Computed values

Crystal; Space group; System; Method; Result
ZrPdIn2; Cmcm; -; r2SCAN+rVV10; theoretical Eg 0.00 eV
Ti3InN(100) surface; C2/m; film thickness 17.7 Å; SCAN+rVV10; vacuum work function 4.01 eV
gamma-Ti3O5; -; P-on-O substitution (P(O)) (site 1 of 3), 1-in-20 replacement; PBEsol; ΔE_sub 5.81 eV
MgYPd4Sn2; R-3m; -; r2SCAN+SOC; near-Fermi-level density of states (DOS, window half-width ≈ 0.2 eV) 0.390 states/eV per atom
Ti5Pd3; P4/mmm; (110) surface, 10.2 Å film; HSE06; theoretical Eg 0.00 eV
rhombohedral KNbO3; -; Sc-on-Nb substitution (Sc(Nb)), 1-in-7 replacement; r2SCAN; max. atomic spin moment ms 0.128 μB
Fe2Pt2Ni5; C2/m; -; PBEsol; "near-Fermi-level density of states (DOS, window half-width ≈ 0.2 eV) 1.106 states/eV per atom; spin polarization P close to the Fermi level -66.76 %; modulus of rigidity (Hill average) 88.51 GPa; Hill Young's modulus EH 235.2 GPa; max. atomic spin moment ms 2.776 μB; Voigt-Reuss-Hill Poisson ratio ν_VRH 0.329"
PdCuSn; I4/mmm; -; HSE12s; near-Fermi-level density of states (DOS, window half-width ≈ 0.4 eV) 0.281 states/eV per atom